zinc-blende GeSi [F-43m], V on Si's site, ordered model, charge -1, 2 unpaired electrons, no free-carrier scattering | HSE06 (partly with r2SCAN force constants) + T-matrix and Boltzmann transport (remark: the same calculation in r2SCAN missed its lab check on dopants that give free carriers; leaves out scattering by the defect's spin or reorientation; from a small supercell, whose images affect the defect strongly; the real, disordered material conducts heat much less well) | lattice thermal conductivity at 300 K (1e17 defects/cm³) 132 W/(m K) | lattice thermal conductivity at 300 K (1e18 defects/cm³) 127 W/(m K) | lattice thermal conductivity at 300 K (1e19 defects/cm³) 100 W/(m K) | lattice thermal conductivity at 300 K (1e20 defects/cm³) 51.0 W/(m K) | lattice thermal conductivity at 300 K (1e21 defects/cm³) 18.6 W/(m K)
c-boron nitride, substitutional Si impurity at the B site, charge +1, defect conc. 1E20 cm-3, w/o free-carrier scattering | HSE06 (partly with r2SCAN force constants) + T-matrix and Boltzmann transport (remark: the same calculation in r2SCAN missed its lab check on dopants that give free carriers) | lattice thermal conductivity at 300 K (with only the defect's mass change) 576 W/(m K)
C (carbon) [Fd-3m], substitutional Cd, defect conc. 1E20/cm3, q = +1, 3 unpaired e⁻, excl. free-carrier scattering | HSE06 (partly with r2SCAN force constants) + T-matrix and Boltzmann transport (remark: the same calculation in r2SCAN missed its lab check on dopants that give free carriers; leaves out scattering by the defect's spin or reorientation; from a small supercell, whose images affect the defect strongly) | lattice thermal conductivity at 300 K (with only the defect's mass change) 574 W/(m K) | lattice thermal conductivity at 300 K (with only the defect's force-constant change) 840 W/(m K)
ZnInGaO4 (IGZO) [R3m], substitutional Fe impurity at the Ga site, ordered approximant, 1e20 defects/cc, each with charge +1 and 4 unpaired e⁻, excl. free-carrier scattering, directional avg. | r2SCAN + T-matrix and Boltzmann transport (remark: this method missed its lab check on dopants that give free carriers; leaves out scattering by the defect's spin or reorientation; the change in the bonds probably reaches beyond the atoms calculated; the real, disordered material conducts heat much less well) | lattice thermal conductivity at 300 K (with only the defect's mass change) 24.7 W/(m K)
AlN (aluminium nitride), substitutional As impurity at the Al site, defect charge -2, As in a relaxed off-site position, scattering by free carriers excluded, 1e20 defects per cm³, mean over crystal directions | HSE06 (partly with r2SCAN force constants) + T-matrix and Boltzmann transport (remark: the same calculation in r2SCAN missed its lab check on dopants that give free carriers; from a small supercell, whose images affect the defect strongly) | lattice thermal conductivity at 300 K (with only the defect's mass change) 182 W/(m K)
cubic boron monoarsenide [F-43m], substitutional O impurity at the As site, 1 × 10²⁰ defects per cm³ in the -1 charge state, 2 unpaired spins each, oxygen displaced from the lattice site on relaxation, excluding scattering by free carriers | r2SCAN + T-matrix and Boltzmann transport (remark: this method missed its lab check on dopants that give free carriers; leaves out scattering by the defect's spin or reorientation) | lattice thermal conductivity at 300 K (with only the defect's mass change) 234 W/(m K) | lattice thermal conductivity at 300 K (with only the defect's force-constant change) 107 W/(m K)
α-aluminium oxide, substitutional P impurity at the Al site, q = +2, defect density 1×10²⁰ cm⁻³, without phonon-carrier scattering, orientational average | PBEsol (partly with r2SCAN force constants) + T-matrix and Boltzmann transport (remark: the same calculation in r2SCAN missed its lab check on dopants that give free carriers; the defect's scattering is probably a little low) | lattice thermal conductivity at 300 K (with only the defect's force-constant change) 32.8 W/(m K)
GaN (gallium mononitride), substitutional H impurity at the N site, uncharged, H shifted off its lattice site, akin to an interstitial next to a vacancy, mean over directions | HSE06 (partly with r2SCAN force constants) + T-matrix and Boltzmann transport (remark: the same calculation in r2SCAN missed its lab check; rough, as it's largely extrapolated to long waves; from a small supercell, whose images affect the defect strongly) | lattice thermal conductivity at 300 K (1e21 defects/cm³) 25.4 W/(m K)